HSE predicts that KAsF6 (11-20) (space group R-3m) (15.0-Å-thick slab) has a surface energy σ of 0.07 J/m².
rVV10 gives YbGa2Al2 (100) (space group I4/mmm) (8.3-Å-thick slab) (remark: doubtful: it includes the strain energy of another functional's geometry) a surface energy σ of 0.93 J/m².
rMS-RPBEl gives LaCr2P2 (101) (space group I4/mmm) (3.6-Å-thick slab) (remark: doubtful: it includes the strain energy of another functional's geometry) a surface energy σ of 1.42 J/m².
r²SCAN predicts that KCd2F5 (100) (space group Immm) (8.7-Å-thick slab) has a surface energy σ of 0.62 J/m².
r2SCAN+rVV10 predicts that HgZn3STe3 (010) (space group Amm2) (17.0-Å-thick slab) has a surface energy σ of 0.47 J/m².
r²SCAN gives Ti2RuRh (110) (space group Fm-3m) (8.6-Å-thick slab) a surface energy σ of 2.09 J/m².
r2SCAN+rVV10 predicts that InAl2As3 (100) (space group Pmn21) (12.3-Å-thick slab) has a surface energy σ of 0.85 J/m².
PET-MAD-S 1.6 (machine-learned potential) gives InAl2PSb2 (11-20) (space group P3m1) (6.4-Å-thick slab) a surface energy σ of 0.56 J/m².
HISS+SOC gives the (110) surface of IrRhIn2 (space group Fm-3m) (11.3 Å film) (remark: doubtful: it includes the strain energy of another functional's geometry) a surface energy σ of 1.34 J/m².
r²SCAN gives the (100) surface of ZrInAl2 (space group I-4m2) (8.0 Å film) a surface energy σ of 1.58 J/m².
BLYP predicts that Ru3Ga2Al (010) (space group Cmmm) (19.0-Å-thick slab) (remark: doubtful: it includes the strain energy of another functional's geometry) has a surface energy σ of 1.02 J/m².
r2SCAN+rVV10 gives the (010) surface of SrMn2F6 (space group C2/m) (4.1 Å film) (remark: not the ground state; doubtful: it includes the strain energy of another functional's geometry) a surface energy σ of 0.51 J/m².